GW (G0W0@PBE) run on BeF2 in P6222 finished: computed smallest direct gap = 12.77 eV
revPBE run on AgY3S3TeSe in P-6 finished: computed electronic band gap = 1.8 eV
LAK run on C1 Mo1 N1 Ru1 in P6̄m2, No. 187 finished: electronic DOS in a window of about ±0.2 eV centered on the Fermi energy = 0.693 states/eV per atom
MACE-MPA-0+D3(BJ) (machine-learned potential) run on Ga2S2Te in I41md, -1.2% biaxial strain in the (001) plane finished: volume = 25 A^3/atom